Simulation summary

Compound  Space group  System  Functional  Remark  Formation energy [eV]
hexagonal Co5FeGe3  No. 193  neutral Ge-on-Fe antisite defect, 36-atom cell, μ_i = μ_i(pure element)  r2SCAN meta-GGA  doubtful: the cells may differ in a second way, such as a distortion that only some of them made, so their differences needn't come from the stated change  0.60
monoclinic Mo4S10Ta  No. 8  neutral S-site vacancy (site 6 of 10), 30-atom cell, μ_i = μ_i(pure element)  rVV10  -  3.01
Al2BP3  Cm  neutral Al-on-P antisite (site 2 of 6), 72-atom cell, from the pure elements  HSE06 hybrid DFT  doubtful: it includes the strain energy of another functional's geometry  2.96
hexagonal BaIn6Pt4  No. 187  neutral In-site vacancy (12-fold site), 33-atom cell, μ_i = μ_i(pure element)  DFT (PBEsol)  -  1.80
tetragonal Mg2Pd9W  No. 123  neutral Mg-site vacancy, 48-atom cell, μ_i = μ_i(pure element)  r²SCAN-L  doubtful: it includes the strain energy of another functional's geometry  2.99
orthorhombic Ca2Na3O6Ta  No. 70  neutral Ca-site vacancy, 24-atom cell, μ_i = μ_i(pure element)  DFT (PBEsol)  -  9.06
monoclinic CdCsCuSe2  No. 12  neutral Cd-site vacancy, 30-atom cell, μ_i = μ_i(pure element)  r²SCAN+D4  doubtful: it includes the strain energy of another functional's geometry  2.15
orthorhombic Au4CuGa2  No. 55  neutral Au-site vacancy (13-fold site), 28-atom cell, μ_i = μ_i(pure element)  vdW-DF3-opt2  doubtful: it includes the strain energy of another functional's geometry  0.50
Mo3ReS6Se2  Pmm2  neutral S-on-Se antisite, 24-atom cell, from the pure elements  r²SCAN+D3(BJ)  doubtful: the cells may differ in a second way, such as a distortion that only some of them made, so their differences needn't come from the stated change  -0.64
triclinic As3In6NP2  No. 1  neutral P-site vacancy (site 1 of 2), 24-atom cell, μ_i = μ_i(pure element)  mBEEF  doubtful: it includes the strain energy of another functional's geometry  1.89
trigonal AlAs4Ga5P2  No. 156  neutral P-site vacancy (site 1 of 2), 36-atom cell, μ_i = μ_i(pure element)  r²SCAN+D3(BJ)-ATM  -  3.92
Ca4PtBiO  I4mm  neutral Ca-on-Bi antisite, 35-atom cell, from the pure elements  BEEF-vdW  doubtful: it includes the strain energy of another functional's geometry  4.40
monoclinic ordered Sn0.1875Ge0.8125  No. 8  neutral Sn-site vacancy (site 1 of 3), 48-site supercell, μ_Sn at the Sn-rich limit  DFT-LDA  doubtful: it includes the strain energy of another functional's geometry  0.74
monoclinic ordered MoSe1.5Te0.5  No. 6  neutral Se-on-Te antisite defect, 24-atom cell, μ_i = μ_i(pure element)  r²SCAN+D3(BJ)  -  -0.32
Rb2TcCl6  Fm-3m  neutral Tc vacancy, 36-atom cell, from the pure elements  r2SCAN meta-GGA  -  5.99
Sn2Ge5C  Pm  neutral C interstitial, 32-atom cell, from the pure elements  DFT (PBEsol)  -  1.78
rhombohedral Cd2S2SeZn  No. 146  neutral Zn-site vacancy (next to 4 S), 48-atom cell, μ_i = μ_i(pure element)  optB86b-vdW  doubtful: it includes the strain energy of another functional's geometry  3.69
tetragonal ordered Ba0.5Sr0.25Ca0.25  No. 99  neutral Ba-on-Sr antisite defect, 32-atom cell, μ_i = μ_i(pure element)  PET-OMAD-S (machine-learned potential)  -  -0.01
tetragonal Ca2Pd3Sb4Ti  No. 115  neutral Ca-on-Sb antisite defect (site 3 of 3), 30-atom cell, μ_i = μ_i(pure element)  r2SCAN meta-GGA  -  3.54
tetragonal Mn2SiW  No. 123  neutral Si-site vacancy, 32-atom cell, μ_i = μ_i(pure element)  r2SCAN meta-GGA  -  3.95
cubic La4PoTe3  No. 221  neutral La-site vacancy (next to 6 Te), 32-atom cell, μ_i = μ_i(pure element)  LDA+SOC  doubtful: it includes the strain energy of another functional's geometry  2.02
tetragonal In2NiTe4  No. 82  neutral Ni-on-In antisite defect (site 1 of 2), 35-atom cell, μ_i = μ_i(pure element)  DFT-LDA  doubtful: it includes the strain energy of another functional's geometry  1.42
Ti3Mo2Pt  P4/mmm  neutral Pt-on-Mo antisite, 24-atom cell, from the pure elements  HSE06 hybrid DFT  doubtful: it includes the strain energy of another functional's geometry  -3.08
trigonal ordered Sn0.0625Ge0.75Si0.1875  No. 156  neutral Ge-site vacancy (site 5 of 12), 64-atom cell, μ_i = μ_i(pure element)  N12  doubtful: it includes the strain energy of another functional's geometry  2.29
rhombohedral CNb2Sb  No. 166  neutral Nb-site vacancy, 28-atom cell, μ_i = μ_i(pure element)  DFT (PBEsol)  -  2.55
galena (PbS)  -  neutral Cu in an interstitial position, 32-site supercell, μ_Pb at the Pb-rich limit  DFT (PBEsol)  -  1.13
rhombohedral Cd4SSe4Zn  No. 160  neutral interstitial S, 30-atom cell, μ_i = μ_i(pure element)  r²SCAN+rVV10  doubtful: it includes the strain energy of another functional's geometry  1.22
triclinic Hf2S3Se5Zr2  No. 1  neutral interstitial Zr, 48-atom cell, μ_i = μ_i(pure element)  optB88-vdW  doubtful: it includes the strain energy of another functional's geometry  -1.64
cubic AgIn2  No. 225  neutral N in an interstitial position, 24-site supercell, μ_In at the In-rich limit  MS-PBEl  doubtful: it includes the strain energy of another functional's geometry  2.92
trigonal C4NbTa4Ti3  No. 156  neutral interstitial Ta, 48-atom cell, μ_i = μ_i(pure element)  r²SCAN+SOC  -  4.46
CaPtAl  Pbcm  neutral Pt-on-Ca antisite, 24-atom cell, from the pure elements  DFT-LDA  doubtful: it includes the strain energy of another functional's geometry  1.46
trigonal Co7CuTa3Ti  No. 156  neutral Co-on-Ta antisite defect (next to 12 Co, 3 Ta and 1 Ti), 36-atom cell, μ_i = μ_i(pure element)  DFT (PBEsol)  -  0.65